DFT results

Compound & Symmetry & System & Functional & Remark & Result \\
\hline
Ga₃V₅ & #69 & neutral vanadium vacancy (Vac(V)) (11-fold site), 32-atom cell & r²SCAN & - & D(E) averaged from about 0.4 eV below to about 0.4 eV above EF 0.685 states/eV per atom \\
La₃Sr₃Si₄ & #5 & neutral silicon vacancy (V(Si)) (site 2 of 3), 30-atom cell & HISS & - & D(E) averaged from about 0.4 eV below to about 0.4 eV above EF 0.359 states/eV per atom \\
Ni₂Y₄SiGe₃ & #8 & - & PBEsol & - & D(E) averaged from about 0.4 eV below to about 0.4 eV above EF 0.650 states/eV per atom; energy relative to the composition-weighted average of Y₂NiSi₂ and Y₂NiGe₂ in their C2/m forms 6.835 meV/atom \\
Np4SO3 & Pm-3m & Br substituting for S, 1 in 4 & PBEsol+U & doubtful & D(E) averaged from about 0.4 eV below to about 0.4 eV above EF 0.522 states/eV per atom; spin polarization near the Fermi level 23.77 % \\